Simulation summary

Calculations on a freestanding (111) thin film (t = 0.71 nm) of cubic Au (Fm3̄m) (3-atomic-layer slab, ordered H adsorption on the top side at a coverage of 6.8 × 10¹⁴ atoms/cm²) with RPBE on rescaled r2SCAN geometries (remark: not checked against measurements) yield a surface binding energy per adsorbed H atom with respect to ½ H₂ (negative if favourable, not ZPE-corrected) of 0.30 eV.

Calculations on a freestanding (110) thin film (t = 2.94 nm) of tetragonal MoSi₂ (molybdenum silicide) (I4/mmm) (13-atomic-layer slab, ordered H adsorption on the top side at a coverage of 5.6 × 10¹⁴ atoms/cm²) with PBEsol on rescaled r2SCAN geometries (remark: not checked against measurements) yield a surface binding energy per adsorbed H atom with respect to ½ H₂ (negative if favourable, not ZPE-corrected) of -0.37 eV.